Relaxed structures from a DFT study of these cases:
- an O vacancy with added H near the interface of amorphous SiO2 on β-Ga2O3(-201)
- an O vacancy near the interface of amorphous SiO2 on β-Ga2O3(-201)

They can include metastable forms and reference structures, such as a clean host or a free molecule. Learned potentials proposed many of the starting structures, and made any amorphous part.

A periodic cell (Ga60HO155Si33, charge +3), relaxed in r2SCAN:
249
Lattice="10.5862 0 0 0.3246 10.5813 0 0 0 27.0751" pbc="T T T"
Ga 4.105 6.84 0.323
Ga 8.007 0.605 0.365
Ga 10.288 2.896 0.599
Ga 1.773 4.776 0.67
O 9.784 1.126 0.853
O 3.525 5.17 0.884
O 5.835 7.176 0.906
O 8.063 9.412 0.905
O 8.992 6.535 1.04
O 2.071 0.37 1.225
O 1.432 3.058 1.156
Ga 6.386 8.852 1.281
O 10.773 8.898 1.26
O 6.949 1.665 1.407
O 3.038 8.014 1.372
O 4.133 2.405 1.511
O 6.307 4.49 1.493
O 5.145 10.13 1.488
O 9.092 3.861 1.56
O 0.854 5.991 1.683
Ga 4.55 4.133 2.247
Ga 0.163 0.096 2.27
Ga 5.345 1.202 2.346
Ga 7.482 3.242 2.316
Ga 6.612 6.147 2.347
Ga 9.049 8.48 2.271
Ga 2.457 2.099 2.423
Ga 1.465 7.582 2.414
Ga 3.534 9.624 2.382
Ga 9.712 5.467 2.523
O 7.217 8.004 2.971
O 0.806 1.523 3.341
O 1.731 9.338 3.316
O 9.55 10.062 3.273
O 3.529 0.772 3.444
O 3.005 3.679 3.423
O 7.971 5.305 3.439
O 5.098 5.693 3.395
O 10.059 7.296 3.403
O 5.805 2.891 3.454
O 6.388 0.113 3.629
O 8.546 2.287 3.663
O 0.145 4.39 3.726
O 4.551 8.56 3.651
O 2.322 6.553 3.774
Ga 8.06 0.603 4.179
Ga 10.247 2.694 4.207
Ga 1.852 4.833 4.231
Ga 4.05 6.903 4.248
Ga 6.212 9.052 4.243
Ga 1.564 9.452 5.205
Ga 3.446 0.96 5.295
Ga 5.625 3.102 5.273
Ga 7.803 5.24 5.288
Ga 9.961 7.339 5.272
O 1.059 7.793 5.835
O 3.241 9.864 5.828
O 5.126 1.43 5.875
O 7.311 3.57 5.868
O 9.488 5.67 5.887
O 0.08 0.057 6.01
O 6.607 6.434 6.008
O 8.758 8.535 5.977
O 7.913 0.734 6.053
O 2.29 2.16 6.072
O 10.119 2.828 6.076
O 4.465 4.275 6.074
O 1.7 4.934 6.088
O 3.868 7.051 6.09
O 6.041 9.186 6.066
Ga 9.424 10.053 7.029
Ga 6.131 0.381 7.117
Ga 0.731 1.574 7.072
Ga 8.334 2.476 7.072
Ga 2.92 3.685 7.103
Ga 10.535 4.566 7.098
Ga 5.077 5.819 7.085
Ga 2.103 6.691 7.065
Ga 7.233 7.943 7.074
Ga 4.26 8.825 7.086
O 9.527 1.234 8.084
O 1.149 3.33 8.138
O 3.293 5.431 8.091
O 0.568 6.102 8.12
O 5.472 7.582 8.07
O 2.714 8.226 8.101
O 7.647 9.688 8.062
O 4.882 10.37 8.105
O 6.811 1.898 8.185
O 8.985 3.965 8.172
O 1.726 0.518 8.333
O 6.116 4.759 8.323
O 8.275 6.855 8.291
O 10.436 8.977 8.266
O 3.951 2.636 8.393
Ga 9.973 7.294 8.837
Ga 7.807 5.181 8.877
Ga 1.543 9.416 8.861
Ga 3.411 0.958 8.968
Ga 5.633 3.099 8.959
Ga 9.353 1.374 9.915
Ga 3.1 5.566 9.924
Ga 5.271 7.747 9.912
Ga 7.463 9.805 9.914
Ga 1.038 3.427 9.997
O 4.789 6.048 10.406
O 6.99 8.106 10.428
O 9.146 10.298 10.434
O 0.402 1.829 10.595
O 2.699 3.903 10.615
O 5.948 0.358 10.711
O 2.03 6.83 10.706
O 9.84 7.339 10.698
O 4.163 8.973 10.66
O 1.332 9.481 10.708
O 3.143 1.147 10.797
O 5.691 3.306 10.85
O 10.468 4.642 10.841
O 7.718 5.22 10.764
O 8.298 2.355 11.268
Ga 8 7.047 11.62
Ga 10.23 9.207 11.617
Ga 5.624 5.033 11.704
Ga 0.555 6.231 11.693
Ga 2.688 8.371 11.736
Ga 6.438 1.765 11.827
Ga 8.944 4.188 11.816
Ga 1.467 0.747 11.891
Ga 4.682 10.462 11.923
Ga 3.542 2.856 12.076
O 8.665 8.67 12.479
O 6.383 6.434 12.621
O 10.38 0.213 12.655
O 4.804 1.617 12.73
O 2.949 10.036 12.677
O 0.743 7.892 12.822
O 1.922 2.338 12.935
O 4.237 4.46 12.888
Ga 9.124 1.452 12.966
O 1.475 5.175 12.987
O 8.963 5.931 12.958
O 3.679 7.289 12.958
O 5.719 9.381 13.134
O 7.458 0.791 13.283
O 9.659 3.181 13.293
Ga 7.489 9.541 13.547
H 6.825 3.703 13.646
Ga 0.837 3.59 13.742
Ga 3.112 5.739 13.705
Ga 5.416 7.642 13.71
Si 8.43 6.574 14.445
O 7.369 7.839 14.495
Si 0.583 7.906 14.465
O 0.894 9.403 14.935
O 1.679 6.851 15.041
O 9.788 7.265 15.023
Si 6.983 3.906 15.127
O 7.833 5.294 15.271
O 0.695 4.229 15.437
O 4.779 7.231 15.36
O 9.23 0.372 15.611
O 7.686 2.548 15.648
O 3.116 5.15 15.717
O 5.509 4.027 15.781
Si 1.473 5.51 15.987
Si 0.468 10.43 16.111
O 1.107 1.142 16.306
O 3.182 2.774 16.442
Si 8.108 1.216 16.472
Si 4.101 4.086 16.554
Si 4.808 8.01 16.748
O 3.858 9.349 16.829
O 6.836 0.314 16.904
O 6.342 8.45 17.109
Si 2.075 1.983 17.328
O 0.891 5.976 17.381
O 0.476 9.52 17.431
O 8.929 1.635 17.785
O 4.207 7.108 17.967
Si 6.713 9.744 18.003
O 4.292 4.545 18.091
O 2.989 1.028 18.227
O 8.134 4.104 18.17
O 1.253 2.943 18.341
Si 3.767 10.077 18.295
O 9.083 6.42 18.704
O 6.412 6.035 18.753
Si 10.703 6.274 18.784
O 5.323 10.074 18.823
Si 8.462 2.698 18.899
Si 4.803 5.907 18.858
Si 0.944 9.199 18.954
O 7.956 9.474 19.009
Si 7.857 5.426 19.081
O 2.539 9.418 19.147
O 0.688 7.658 19.332
O 7.056 2.208 19.546
Si 0.608 3.442 19.757
O 0.502 5.053 19.75
O 10.497 10.105 19.831
O 9.707 2.814 19.918
Si 8.951 9.78 20.263
O 4.283 5.993 20.383
O 7.839 4.951 20.625
Si 6.883 1.563 21.031
O 8.009 0.422 21.102
O 1.455 3.055 21.056
O 5.393 0.96 21.202
O 9.069 8.543 21.306
O 3.245 10.347 21.728
Si 7.253 4.346 22.013
Si 4.361 5.622 21.972
O 7.271 2.728 22.082
Si 4.107 0.834 22.168
O 5.697 4.742 22.189
O 3.511 2.304 22.379
Si 2.309 3.365 22.388
O 3.003 4.826 22.374
O 0.853 8.822 22.543
Si 9.795 8.663 22.753
Si 2.124 9.812 22.831
O 4.507 6.902 22.972
O 8.224 4.934 23.156
O 1.156 0.598 23.379
O 9.231 10.009 23.488
O 4.663 0.39 23.626
O 9.309 7.355 23.583
O 1.368 3.151 23.725
O 3.051 9.202 24.011
Si 8.26 6.227 24.117
O 6.731 6.682 24.298
Si 0.838 1.777 24.404
Si 5.204 7.161 24.435
O 9.84 1.638 24.735
Si 4.377 9.904 24.652
Si 8.95 0.253 24.867
O 5.438 8.724 24.865
O 8.721 5.779 25.591
O 4.259 6.579 25.608
O 7.627 0.701 25.662
O 1.541 1.513 25.871
O 9.913 9.731 25.907
O 3.697 0.04 26.068
O 0.239 7.246 26.295
O 1.796 9.419 26.331
Si 2.205 0.244 26.65
O 0.148 4.639 26.696
Si 9.799 6.046 26.733
Si 0.365 8.802 26.672

A periodic cell (Ga60HO155Si33, net moment 1 μB), relaxed in r2SCAN:
249
Lattice="10.5862 0 0 0.3246 10.5813 0 0 0 27.0751" pbc="T T T"
Ga 4.11 6.847 0.321
Ga 8.01 0.604 0.373
Ga 10.284 2.896 0.63
Ga 1.782 4.769 0.681
O 9.801 1.113 0.826
O 3.533 5.17 0.844
O 5.843 7.184 0.89
O 8.067 9.402 0.879
O 8.986 6.546 1.037
O 1.443 3.038 1.12
O 2.075 0.339 1.222
O 10.777 8.892 1.25
Ga 6.394 8.85 1.312
O 6.956 1.654 1.4
O 6.315 4.484 1.443
O 3.044 8.014 1.376
O 4.131 2.387 1.465
O 5.149 10.121 1.501
O 9.088 3.871 1.554
O 0.85 5.991 1.664
Ga 4.581 4.094 2.207
Ga 0.173 0.087 2.271
Ga 5.333 1.22 2.327
Ga 7.463 3.248 2.294
Ga 6.608 6.113 2.312
Ga 9.054 8.466 2.257
Ga 2.494 2.104 2.405
Ga 1.487 7.555 2.423
Ga 3.545 9.616 2.408
Ga 9.713 5.468 2.522
O 7.226 8.002 2.96
O 9.544 10.06 3.247
O 0.812 1.529 3.31
O 1.727 9.321 3.315
O 3.513 0.749 3.446
O 5.803 2.882 3.443
O 3.006 3.683 3.398
O 7.977 5.317 3.433
O 5.102 5.685 3.373
O 10.07 7.293 3.398
O 6.384 0.105 3.617
O 8.551 2.286 3.641
O 0.152 4.387 3.715
O 4.562 8.545 3.659
O 2.339 6.54 3.774
Ga 8.053 0.61 4.155
Ga 10.249 2.689 4.188
Ga 1.865 4.823 4.222
Ga 4.066 6.879 4.245
Ga 6.224 9.047 4.244
Ga 5.616 3.089 5.249
Ga 1.564 9.429 5.206
Ga 3.44 0.942 5.289
Ga 7.796 5.231 5.275
Ga 9.958 7.326 5.266
O 1.048 7.781 5.844
O 3.236 9.847 5.833
O 5.117 1.419 5.868
O 7.301 3.564 5.86
O 9.482 5.659 5.882
O 0.077 0.044 5.989
O 7.909 0.723 6.034
O 6.602 6.427 6
O 8.749 8.524 5.963
O 2.282 2.146 6.058
O 10.117 2.82 6.059
O 4.459 4.264 6.063
O 1.694 4.922 6.083
O 3.867 7.041 6.088
O 6.038 9.178 6.065
Ga 8.33 2.462 7.049
Ga 9.421 10.043 7.01
Ga 6.121 0.368 7.106
Ga 0.728 1.558 7.058
Ga 2.918 3.67 7.09
Ga 10.533 4.552 7.089
Ga 5.071 5.804 7.073
Ga 2.099 6.679 7.058
Ga 7.226 7.935 7.069
Ga 4.251 8.813 7.093
O 9.532 1.213 8.053
O 1.14 3.312 8.13
O 3.288 5.42 8.083
O 0.565 6.087 8.123
O 5.47 7.569 8.066
O 2.708 8.206 8.107
O 7.645 9.677 8.056
O 4.879 10.358 8.106
O 6.809 1.881 8.167
O 8.979 3.952 8.158
O 1.723 0.501 8.326
O 6.107 4.747 8.315
O 8.269 6.843 8.28
O 10.427 8.967 8.256
O 3.938 2.624 8.377
Ga 9.965 7.285 8.827
Ga 5.624 3.078 8.938
Ga 7.8 5.167 8.866
Ga 1.536 9.401 8.858
Ga 3.408 0.946 8.972
Ga 9.345 1.373 9.886
Ga 3.09 5.563 9.913
Ga 5.262 7.743 9.907
Ga 7.453 9.804 9.909
Ga 1.018 3.408 9.993
O 4.779 6.042 10.407
O 6.986 8.099 10.423
O 9.141 10.293 10.43
O 0.395 1.805 10.604
O 2.671 3.911 10.615
O 5.939 0.335 10.732
O 2.035 6.822 10.73
O 9.826 7.326 10.693
O 4.168 8.958 10.672
O 1.317 9.46 10.702
O 3.142 1.168 10.793
O 5.653 3.279 10.832
O 10.445 4.627 10.85
O 7.687 5.222 10.76
O 8.283 2.339 11.265
Ga 7.985 7.044 11.622
Ga 10.218 9.2 11.608
Ga 5.646 5.014 11.677
Ga 0.541 6.223 11.673
Ga 2.694 8.39 11.745
Ga 6.414 1.752 11.84
Ga 8.912 4.173 11.82
Ga 1.481 0.71 11.902
Ga 3.547 2.813 12.022
Ga 4.647 10.448 11.951
O 8.657 8.656 12.482
O 6.367 6.422 12.635
O 10.376 0.19 12.667
O 2.936 10.017 12.707
O 4.794 1.597 12.755
O 0.714 7.872 12.831
Ga 9.112 1.44 12.902
O 1.927 2.326 12.937
O 4.245 4.426 12.869
O 1.44 5.167 12.998
O 8.934 5.925 12.976
O 3.666 7.28 12.979
O 5.708 9.369 13.162
O 7.462 0.78 13.32
O 9.644 3.163 13.31
Ga 7.483 9.531 13.55
Ga 3.107 5.694 13.611
Ga 0.825 3.561 13.728
H 6.785 3.689 13.709
Ga 5.397 7.629 13.714
Si 8.41 6.565 14.453
O 7.359 7.828 14.52
Si 0.563 7.884 14.463
O 9.775 7.242 15.046
O 0.869 9.381 14.952
O 1.667 6.848 15.056
Si 6.973 3.902 15.164
O 7.825 5.289 15.31
O 0.706 4.205 15.44
O 4.789 7.242 15.389
O 9.211 0.334 15.683
O 7.683 2.549 15.709
O 3.114 5.142 15.748
O 5.51 4.015 15.861
Si 1.474 5.498 15.971
Si 0.458 10.403 16.125
O 1.093 1.121 16.336
Si 8.094 1.206 16.502
O 3.177 2.756 16.496
Si 4.08 4.084 16.582
Si 4.811 8.016 16.764
O 3.868 9.362 16.861
O 6.808 0.328 16.952
O 6.338 8.451 17.168
Si 2.053 1.968 17.354
O 0.88 5.955 17.376
O 0.5 9.492 17.448
O 8.902 1.613 17.834
O 4.197 7.117 17.985
Si 6.701 9.754 18.044
O 4.258 4.544 18.129
O 8.116 4.094 18.185
O 2.944 1.011 18.28
Si 3.761 10.071 18.33
O 1.219 2.925 18.365
O 9.061 6.421 18.685
O 6.395 6.025 18.759
Si 10.683 6.265 18.761
Si 8.429 2.691 18.923
Si 4.784 5.909 18.867
O 5.313 10.089 18.869
Si 0.958 9.172 18.967
O 7.951 9.491 19.049
Si 7.844 5.425 19.081
O 2.551 9.372 19.178
O 0.672 7.636 19.34
O 7.023 2.219 19.585
O 0.456 5.05 19.744
Si 0.569 3.442 19.769
O 10.522 10.095 19.838
O 9.671 2.815 19.944
Si 8.975 9.793 20.279
O 4.279 6.006 20.395
O 7.839 4.962 20.629
O 8.079 0.464 21.105
Si 6.909 1.562 21.073
O 1.394 3.088 21.084
O 5.462 0.884 21.281
O 9.08 8.558 21.322
O 3.289 10.315 21.722
Si 7.263 4.36 22.027
Si 4.37 5.633 21.983
O 7.288 2.74 22.108
Si 4.114 0.839 22.172
O 3.537 2.33 22.192
O 5.702 4.74 22.183
Si 2.328 3.367 22.367
O 3.01 4.832 22.373
O 0.874 8.81 22.541
Si 9.813 8.672 22.772
Si 2.152 9.799 22.826
O 4.512 6.915 22.957
O 8.249 4.946 23.152
O 1.179 0.606 23.311
O 9.265 10.031 23.484
O 9.316 7.363 23.586
O 4.548 0.527 23.694
O 1.459 3.12 23.736
O 3.065 9.206 24.016
Si 8.267 6.232 24.135
O 6.734 6.662 24.276
Si 0.908 1.743 24.404
Si 5.224 7.205 24.415
O 9.913 1.625 24.739
O 5.528 8.786 24.686
Si 4.399 9.912 24.653
Si 8.991 0.259 24.884
O 8.732 5.783 25.596
O 4.275 6.685 25.595
O 7.672 0.729 25.655
O 1.653 1.445 25.825
O 9.934 9.706 25.885
O 4.074 10.505 26.122
O 0.239 7.235 26.281
O 1.807 9.386 26.317
Si 2.251 0.183 26.668
O 0.15 4.634 26.69
Si 0.376 8.784 26.675
Si 9.807 6.038 26.753

A periodic cell (Ga60HO155Si33, charge +1), relaxed in r2SCAN:
249
Lattice="10.5862 0 0 0.3246 10.5813 0 0 0 27.0751" pbc="T T T"
Ga 8.006 0.586 0.374
Ga 4.099 6.83 0.388
Ga 10.287 2.878 0.624
Ga 1.782 4.75 0.694
O 9.796 1.098 0.827
O 3.529 5.149 0.894
O 5.84 7.167 0.922
O 8.064 9.384 0.877
O 8.991 6.522 1.013
O 2.06 0.34 1.235
O 1.434 3.029 1.153
O 10.77 8.888 1.245
Ga 6.392 8.837 1.317
O 6.951 1.63 1.403
O 3.026 8.006 1.402
O 4.121 2.367 1.479
O 9.086 3.849 1.547
O 6.313 4.466 1.456
O 5.138 10.101 1.499
O 0.848 5.976 1.67
Ga 4.58 4.069 2.226
Ga 0.17 0.077 2.272
Ga 5.327 1.198 2.324
Ga 7.462 3.225 2.285
Ga 6.608 6.092 2.328
Ga 9.053 8.456 2.253
Ga 2.487 2.086 2.424
Ga 1.465 7.543 2.438
Ga 3.535 9.604 2.417
Ga 9.711 5.446 2.502
O 7.233 7.99 2.969
O 9.541 10.047 3.247
O 0.804 1.508 3.33
O 1.715 9.308 3.328
O 5.803 2.857 3.442
O 3.007 3.653 3.43
O 7.987 5.308 3.435
O 5.104 5.663 3.39
O 10.072 7.281 3.39
O 3.504 0.723 3.459
O 6.377 0.086 3.621
O 8.545 2.272 3.643
O 0.14 4.372 3.72
O 4.56 8.529 3.663
O 2.329 6.522 3.783
Ga 8.047 0.594 4.149
Ga 10.241 2.673 4.193
Ga 1.853 4.803 4.217
Ga 4.058 6.863 4.238
Ga 6.223 9.026 4.244
Ga 5.621 3.057 5.244
Ga 1.558 9.412 5.213
Ga 3.436 0.91 5.3
Ga 7.809 5.202 5.275
Ga 9.955 7.303 5.256
O 1.042 7.758 5.846
O 5.114 1.391 5.869
O 7.304 3.538 5.858
O 9.491 5.639 5.892
O 3.23 9.816 5.851
O 0.075 0.023 6.004
O 7.915 0.696 6.029
O 6.613 6.404 5.987
O 8.746 8.499 5.95
O 2.271 2.113 6.071
O 10.11 2.793 6.067
O 4.464 4.233 6.053
O 1.685 4.895 6.085
O 3.869 7.016 6.083
O 6.038 9.149 6.066
Ga 5.089 5.777 7.044
Ga 2.096 6.652 7.038
Ga 9.415 10.015 7.003
Ga 6.125 0.332 7.095
Ga 0.715 1.539 7.078
Ga 8.332 2.438 7.053
Ga 2.914 3.639 7.065
Ga 10.529 4.527 7.104
Ga 7.23 7.907 7.063
Ga 4.257 8.776 7.103
O 3.299 5.386 8.043
O 7.651 9.644 8.049
O 9.522 1.191 8.079
O 6.809 1.844 8.137
O 5.472 7.529 8.069
O 2.713 8.149 8.12
O 4.881 10.334 8.098
O 1.111 3.293 8.154
O 8.968 3.936 8.156
O 0.585 6.058 8.158
O 10.435 8.93 8.226
O 1.722 0.465 8.324
O 6.117 4.726 8.293
O 8.282 6.817 8.26
O 3.929 2.608 8.355
Ga 9.964 7.263 8.819
Ga 1.539 9.362 8.83
Ga 3.407 0.928 8.945
Ga 5.63 3.046 8.876
Ga 7.803 5.154 8.875
Ga 3.137 5.453 9.843
Ga 9.388 1.264 9.919
Ga 5.267 7.658 9.923
Ga 7.484 9.729 9.907
Ga 0.921 3.408 10.027
O 4.796 5.951 10.438
O 6.995 8.034 10.399
O 9.196 10.169 10.39
O 0.444 1.731 10.578
O 2.613 3.863 10.598
O 5.685 3.181 10.737
O 7.674 5.244 10.742
O 9.837 7.28 10.69
O 4.186 8.912 10.651
O 1.334 9.311 10.669
O 6.007 0.261 10.76
O 3.197 1.134 10.766
O 10.284 4.52 10.926
O 2.138 6.563 10.975
O 8.344 2.183 11.26
Ga 10.244 9.128 11.632
Ga 5.833 4.893 11.667
Ga 0.38 6.136 11.708
Ga 7.942 7.018 11.666
Ga 2.7 8.423 11.742
Ga 6.485 1.724 11.818
Ga 1.512 0.729 11.915
Ga 3.615 2.728 11.94
Ga 4.709 10.404 11.936
Ga 8.721 4.087 12.028
O 8.643 8.625 12.469
O 10.417 0.133 12.639
O 6.342 6.422 12.629
O 4.868 1.558 12.726
O 4.261 4.376 12.698
Ga 3.013 5.693 12.72
O 2.968 10.04 12.679
H 7.189 3.822 12.759
O 0.729 7.853 12.843
O 1.995 2.307 12.909
Ga 9.153 1.365 12.959
O 1.312 5.132 13.006
O 3.64 7.336 12.987
O 8.945 5.927 13.054
O 5.707 9.312 13.177
O 7.501 0.725 13.389
O 9.723 3.053 13.386
Ga 7.474 9.483 13.56
Ga 5.36 7.567 13.741
Ga 0.897 3.495 13.775
Si 8.494 6.61 14.534
Si 0.676 7.878 14.491
O 7.391 7.811 14.564
O 0.983 9.396 14.96
O 1.748 6.828 15.069
O 9.843 7.331 15.072
O 4.814 7.246 15.429
O 0.994 4.132 15.471
O 7.997 5.356 15.524
O 9.356 0.461 15.638
O 7.732 2.645 15.806
Si 1.627 5.509 16.012
Si 0.61 10.491 16.073
O 1.252 1.217 16.24
Si 7.286 4.127 16.266
O 5.69 4.221 16.311
O 3.197 5.265 16.314
Si 8.183 1.22 16.473
O 3.433 2.773 16.682
Si 4.816 8.033 16.783
O 6.915 0.312 16.893
Si 4.178 4.176 16.941
O 3.882 9.387 16.875
O 6.353 8.468 17.174
Si 2.158 2.023 17.35
O 0.728 5.968 17.274
O 0.599 9.683 17.455
O 8.933 1.664 17.84
O 7.861 4.144 17.974
O 4.209 7.17 18.043
Si 6.743 9.778 18.014
O 2.88 0.993 18.34
O 1.28 2.989 18.329
Si 3.785 10.085 18.348
O 4.374 4.555 18.52
O 9.088 6.318 18.709
Si 10.73 6.305 18.716
O 5.362 10.167 18.829
Si 8.4 2.737 18.884
O 6.4 6.221 18.86
Si 4.776 6.051 19.032
Si 1.002 9.257 18.959
O 7.998 9.521 19.02
Si 7.784 5.508 19.107
O 0.607 7.728 19.244
O 2.602 9.343 19.211
O 7.018 2.287 19.566
Si 0.647 3.557 19.713
O 0.664 5.168 19.728
O 9.656 3.121 19.776
O 10.559 10.161 19.851
Si 9.008 9.836 20.261
O 7.773 4.827 20.543
O 4.279 6.274 20.536
O 8.088 0.525 21.049
Si 6.886 1.586 21.055
O 1.348 3.099 21.07
O 5.438 0.917 21.244
O 9.09 8.602 21.304
O 3.274 10.331 21.727
Si 7.208 4.363 22.018
O 7.246 2.749 22.112
Si 4.332 5.698 22.058
Si 4.103 0.849 22.168
O 3.507 2.334 22.206
O 5.664 4.778 22.157
O 2.981 4.844 22.35
Si 2.298 3.377 22.358
O 0.868 8.83 22.554
Si 9.806 8.706 22.767
Si 2.149 9.815 22.843
O 8.215 5.022 23.071
O 4.483 6.919 23.087
O 1.179 0.619 23.339
O 9.245 10.065 23.465
O 9.29 7.4 23.573
O 4.591 0.502 23.666
O 1.426 3.137 23.726
O 3.075 9.225 24.025
Si 8.259 6.259 24.127
O 6.732 6.675 24.348
Si 0.881 1.766 24.413
Si 5.222 7.212 24.521
O 9.883 1.644 24.732
Si 4.4 9.937 24.672
O 5.508 8.794 24.801
Si 8.979 0.266 24.881
O 8.782 5.747 25.546
O 7.66 0.717 25.661
O 4.266 6.661 25.674
O 1.597 1.482 25.854
O 9.941 9.702 25.86
O 3.725 0.01 26.108
O 0.25 7.234 26.275
O 1.81 9.404 26.324
Si 2.228 0.216 26.675
O 0.167 4.619 26.69
Si 9.824 6.025 26.733
Si 0.38 8.786 26.668
